DFT-r2SCAN predicts that PrKO2 in R-3m has a Pugh ratio (K/G) of 1.72, a longitudinal wave speed cL of 5.24 km/s, a shear-wave speed cs of 3.00 km/s, a vm of 3.33 km/s, a ΘD of 378 K and a glass limit of κ_lat of 0.91 W/(m K).